Calculated properties

orthorhombic Hf2GeO6 (Immm) by DFT (PBE) (remark: doubtful) => directional harmonic mean hole mass ⟨1/mh*⟩⁻¹ 1.032 m₀